DFT results

We ran r²SCAN on a free-standing [110] nanowire (d = 0.77 nm) of purple plague (AuAl$_{2}$) in Fm$\bar{3}$m, No. 225 (11-atom Al$_{7}$Au$_{4}$ repeat unit, axial transport at 300 K, atomic-sphere projection) and found that its proportion of the total ballistic conductance G$_{bal}$ on atoms with reduced coordination is 96.0 %.